First-principles data

FrLiHgTe2 (I-4m2) was studied in GGA-PBEsol (remark: doubtful), where its εs equals 15.
Within PET-OMat-S (machine-learned potential), Zr4GaSiC2 (P-6m2, hexagonal) (+2.4% biaxial strain in the (10-10) plane) is found to have a strain energy of 13.88 meV/atom and a mean biaxial stress (tension positive) of 5.490 GPa.
IrPtNi2Al4 (R-3m, rhombohedral) was studied in AM05, where its V/N equals 13 Å^3/atom.
In the lab, In2Te3 (F-43m) shows a formation enthalpy of -47.4 kcal/mol (298 K, combustion calorimetry). In2Te3 (I41md, tetragonal) was studied in HSE (remark: doubtful: it includes the strain energy of another functional's geometry), where its formation energy from the elements equals -0.4 eV atom⁻¹.
Within GFN1-xTB (tight binding), TiPt4S3Se7 (P3m1, trigonal) (remark: doubtful: it relaxed to a cell whose proportions differ from the given one's by over 8%) is found to have a minimum optical phonon frequency ω_min at the Γ point (imaginary modes negative) of -152.0 cm⁻¹.
Within r2SCAN+D4+SOC, C6H6N2O2Te (P-1) is found to have a V/N of 12 Å^3/atom.
Ti4Co3IrAs4 (P-43m, cubic) was studied in GW (G0W0 from HSE06), where its calculated minimum direct band gap equals 1.892 eV and its median optical excitation energy equals 4.375 eV.
Mg3Cu3P4 (P-43m, cubic) was studied in r²SCAN, where its V/N equals 18 Å^3/atom.
TiSiC2 (P-4m2, tetragonal) was studied in HSE, where its minimum optical phonon frequency ω_min at the Γ point (imaginary modes negative) equals 277.3 cm⁻¹.
HgCN2 (P21/c, monoclinic) (-1.5% biaxial strain in the (001) plane) was studied in LAK, where its calculated minimum direct band gap equals 2.429 eV.
Within PBEsol+D3, Mg3Au2Zn (Cmmm, orthorhombic) (remark: doubtful: it includes the strain energy of another functional's geometry) is found to have a formation energy from the elements of -0.5 eV atom⁻¹.
Experimentally, unstrained ZnSnP2 (I-42d) has a band gap of 1.66 eV. chalcopyrite ZnSnP2 (+1% biaxial strain in the (001) plane) was studied in HSE, where its calculated minimum direct band gap equals 1.613 eV, its median optical excitation energy equals 4.993 eV, its strain energy equals 1.490 meV/atom and its mean biaxial stress (tension positive) equals 1.089 GPa.
CsCoBr3 (Pm-3m, cubic) was studied in GGA-PBEsol (remark: not the ground state), where its V/N equals 27 Å^3/atom.
Within TM, WB4 (Immm, orthorhombic) (+3.38% shear strain between [100] and [010]) is found to have an electronic DOS in a window of about ±0.2 eV centered on the Fermi energy of 0.084 states/eV per atom, a strain energy of 9.124 meV/atom and a tangential stress of 10.23 GPa.
Within MACE-MPA-0 (machine-learned potential), Cu4Sn2Te5S (Cm, monoclinic) is found to have a shear modulus (VRH average) of 6.06 GPa, a Hill-averaged Young's modulus of 16.31 GPa, a Poisson's ratio (Voigt–Reuss–Hill average) of 0.345, a longitudinal sound velocity vl (polycrystalline) of 2.113 km/s, a polycrystalline shear wave velocity of 1.028 km/s and a Debye temperature ΘD from the average sound velocity of 113.2 K.
Within GGA-PBEsol, Co2Ru4Ni6Cu3 (C2/m, monoclinic) (-2.25% uniaxial strain along [010]) is found to have a V/N of 11 Å^3/atom.
Experimentally, SiSe2 (phase not stated) has a density of 3.665 g/cm³. SiSe2 (C2221) was studied in HSE, where its D_calc equals 3.562 g/cm3, its mean NN distance equals 2.283 angstrom, its cell length a equals 5.773 angstrom, its unit-cell edge length b equals 11.28 angstrom, its c equals 10.65 angstrom and its mean distance between the selenium site and the 2 closest atoms equals 2.290 angstrom.
Within GGA-PBEsol, Au3Ge (Pmmn) (remark: doubtful) is found to have a real part of the complex refractive index at 589 nm of 2.839.
Si2CN4 (Aea2, orthorhombic) (-4.5% biaxial strain in the (010) plane) was studied in GGA-PBEsol, where its V/N equals 12 Å^3/atom.
CaTiF6 (Fm-3m) (+1% biaxial strain in the (001) plane) was studied in PET-MAD-S 1.6 (machine-learned potential), where its strain energy equals 1.905 meV/atom and its mean biaxial stress (tension positive) equals 1.704 GPa.
Within r²SCAN, ZnCuAl4O8 (F-43m, cubic) (at 2 GPa) is found to have an electronic DOS in a window of about ±0.4 eV centered on the Fermi energy of 0.222 states/eV per atom, a spin polarization near the Fermi level of -97.99 % and a largest atomic spin magnetic moment of 0.650 μB.
Within r²SCAN, FeCo4Cu8 (C2/m) (at 8 GPa) (remark: doubtful: the average over energy may be far from the value at the Fermi level itself, and can even change the other way) is found to have an electronic DOS in a window of about ±0.4 eV centered on the Fermi energy of 0.517 states/eV per atom.
Mn2VS4 (C2/m) was studied in PBEsol+SOC, where its total magnetic moment per atom equals 0.7 Bohr magnetons per atom.
V5Al2C3 (R-3m, rhombohedral) was studied in r²SCAN, where its cell length a equals 2.898 angstrom, its c equals 46.44 angstrom, its D_calc equals 5.085 g/cm3, its mean NN distance equals 2.152 angstrom, its minimum distance from V to its nearest neighbors equals 1.988 angstrom and its maximum first-shell V–neighbour separation r_max equals 2.080 angstrom.
Within LAK, In5Ga3Se8 (P3m1, trigonal) (+2% uniaxial strain along [11-20]) is found to have a calculated minimum direct band gap of 1.082 eV.
Within HSE, Ga3In4As4Sb3 (R3m) (+2% biaxial strain in the (0001) plane, other dimensions held) is found to have a calculated minimum direct band gap of 0.195 eV.
Within GGA-PBEsol, SrCaSc4O8 (Amm2, orthorhombic) (on the lattice of SrCaY4O8) is found to have a directional harmonic mean hole mass ⟨1/mh*⟩⁻¹ of 1.348 m₀.
Measurements on ZrCr2 (Fd-3m) find a bulk modulus of 162 GPa (C15). Within GGA-PBEsol, α-ZrCr2 is found to have a bulk elastic modulus of 194 GPa.
Within r²SCAN, Y2PdAg (Fm-3m, cubic) is found to have a bulk elastic modulus of 84 GPa.
Fe2Pd3Pt2Ni (Amm2, orthorhombic) (on the lattice of Fe2Co3Pt2Ni) was studied in GGA-PBEsol, where its electronic DOS in a window of about ±0.2 eV centered on the Fermi energy equals 1.203 states/eV per atom, its spin polarization near the Fermi level equals -6.58 % and its largest atomic spin magnetic moment equals 2.577 μB.
Within r²SCAN, HfRh4Zn2Si (P4/mmm, tetragonal) is found to have a V/N of 14 Å^3/atom.
Li2Si3O7 (Pbcm, orthorhombic) (+1.6% uniaxial strain along [100]) was studied in r²SCAN, where its calculated minimum direct band gap equals 6.032 eV.